DFT results

Within PBEsol, NbV₃Pd₈ (space group #12) (remark: without LO-TO splitting) is found to have a highest Γ-point phonon frequency of 233 cm-1.
Within r²SCAN, MoRh₂ (space group #71) is found to have a volume per atom of 14.2 Å^3/atom.
HfRuTiSi2 (space group I-4m2) was studied in LDA, where its formation energy per atom equals -0.70 eV per atom.
Mg₂ScCu (space group #99) was studied in PBEsol, where its formation energy per atom equals -0.11 eV per atom.
Within v2-sregTM, Ba₂RuZnO₆ (space group #225) (uniaxial strain ∥ [111]: -2%) (remark: not the ground state) is found to have a total magnetic moment per atom of 0.20 Bohr magnetons per atom.
Within HSE06, FrOsF₆ (space group #148) is found to have a total magnetic moment per atom of 0.38 Bohr magnetons per atom.
In experiments on SnTe (Fm-3m), the shear modulus is 19.7 GPa (ultrasonic pulse echo), the Young's modulus is 51.2 GPa (ultrasonic pulse echo), the C11 is 112.5 GPa (298 K), the C12 is 7.5 GPa (298 K), the C44 is 11.72 GPa (298 K) and the Poisson's ratio is 0.3 (ultrasonic pulse echo). rock salt SnTe (space group #225) was studied in LDA, where its G_VRH equals 33.57 GPa, its Young's modulus (Voigt–Reuss–Hill average) equals 82.55 GPa, its C11 equals 149.3 GPa, its C12 equals 1.63 GPa, its C44 equals 18.55 GPa and its Poisson's ratio (Voigt–Reuss–Hill average) equals 0.229.
alpha-SnS (space group Pnma) (+3% biaxial strain in the (001) plane) was studied in PBEsol, where its lowest Γ-point phonon frequency excluding acoustic modes (imaginary reported as negative) equals 30.84 cm-1.